formula  system  theory  closest C(ads)–Mo(surf) contact [angstrom]  max. C-C bond length (adsorbate) [angstrom]
cyclo[C(CH2)CHCHCHCHCH] adsorbed on Mo(110) precovered with 9.1 O per nm²  lateral cell area: 1.75 nm²  rev-vdW-DF2  2.16  1.47